Simulation summary

MnP-type PtGe [Pnma, no. 62], +1.5% biaxial (100) strain at constant perpendicular cell length
functional: r²SCAN
lowest optical phonon at the zone centre (negative if imaginary): 28.10 cm⁻¹

AgAlS2 [Pna21, no. 33], under 4 GPa
functional: HSE06
calculated band gap: 3.42 eV
experimental value: AgAlS2 (chalcopyrite, I-42d) at ambient pressure: band gap = 3.13 eV

LiCaRuGa3 [R3m, no. 160], +1.5% (0001) biaxial strain
functional: r2SCAN+SOC
density of states within about 0.2 eV of the Fermi level: 0.597 states/eV per atom
energy relative to the unstrained cell: 3.488 meV/atom
mean in-plane stress, positive in tension: 2.058 GPa

TiPt2 [I4/mmm]
functional: PET-OMat-S (machine-learned potential)
formation energy: -0.87 eV per atom

YNi2GeSb [Fmm2, no. 42]
functional: PET-OMat-S (machine-learned potential)
highest zone-centre vibration of the computed cell: 259.8 cm⁻¹

BaMg2Cu [R3m, no. 160], cell parameters taken from BaMg2Au
functional: r²SCAN
resistivity times mean free path, ρλ (in the basal plane): 13.76 10⁻¹⁶ Ω m²
resistivity times mean free path, ρλ (along c): 23.01 10⁻¹⁶ Ω m²

In2Sn [P63/mmc, no. 194]
functional: GGA-PBEsol
calculated band gap: 0.00 eV

In4Se5S [Cm, no. 8]
functional: HSE06+D3(BJ)
volume: 24.2 Å³ per atom

Ti2ZrMoN4 [P-6m2, no. 187]
functional: GGA-PBEsol
lowest optical phonon at the zone centre (negative if imaginary): 120.7 cm⁻¹

Ru2Ir [P-6m2, no. 187]
functional: HSE06
formation energy: -0.02 eV per atom

BiAlO3 [P4mm, no. 99], under 10 GPa
functional: HSE06
volume: 10.4 Å³ per atom

In4AsSb3 [R3m, no. 160]
functional: r²SCAN
volume: 33.5 Å³ per atom

AgRhCu3 [P2/m, no. 10]
functional: PET-OMat-S (machine-learned potential)
transverse speed of sound in a polycrystal: 2.241 km/s
elastic Debye temperature: 313.8 K

LaScZn4 [P6/mmm, no. 191]
functional: SOGGA11
remark: without LO-TO splitting
highest zone-center phonon frequency: 269 cm⁻¹

SnGe7Si4 [P1, no. 1], -1.6% (001) biaxial strain
functional: MACE-MPA-0 (machine-learned potential)
lowest optical phonon at the zone centre (negative if imaginary): 71.05 cm⁻¹

Rb2PoI6 [I4/m, no. 87]
functional: PBEsol0
calculated smallest direct gap: 3.234 eV

zinc-blende BeS, under uniaxial strain of +1% in the [001] direction
functional: r²SCAN
energy relative to the unstrained cell: 0.549 meV/atom
uniaxial stress, positive in tension: 1.291 GPa

InGaAl3Sb5 [R3m, no. 160]
functional: DD-RSH-CAM
calculated band gap: 0.80 eV

HfSn2S4Se2 [Cm, no. 8], -1.2% (001) biaxial strain
functional: r2SCAN+D3(BJ)
remark: without LO-TO splitting
highest zone-center phonon frequency: 337 cm⁻¹

Hg6S5Se [P3m1, no. 156]
functional: PET-MAD-S 1.6 (machine-learned potential)
formation energy: -0.23 eV per atom

RbVCl6 [F-43m, no. 216]
functional: GGA-PBEsol
lowest optical phonon at the zone centre (negative if imaginary): 30.97 cm⁻¹
birefringence (extraordinary less ordinary index): 0.000

TiTa2 [I4/mmm]
functional: GGA-PBEsol
volume: 17.2 Å³ per atom

Ga3NPSb [P3m1, no. 156], under 2 GPa
functional: GGA-PBEsol
remark: without LO-TO splitting
highest zone-center phonon frequency: 565 cm⁻¹

Cu3N [Pm-3m, no. 221], under uniaxial strain of +3% in the [111] direction
functional: OFR2
remark: doubtful: the gap is so narrow that the bands may be crossed or inverted
calculated band gap: 0.08 eV
experimental value: unstrained Cu3N (Pm-3m): band gap = 1.75 eV